Simulation summary

Calculations on a free-standing (100) slab of polar orthorhombic (Pca21) ZrO₂ with 6 cation layers (1 Ba_Zr (2nd cation layer) + 1 V_O per 1×2 cell, cell area 51 Å², clean slab, polar axis ∥ [001]) with LDA on r2SCAN+rVV10 geometries (remark: the same calculation in r2SCAN+rVV10 missed its lab check; includes a lasting rearrangement of the host) yield an E_seg(Ba) from mid-film, negative when favorable of -0.855 eV per Ba.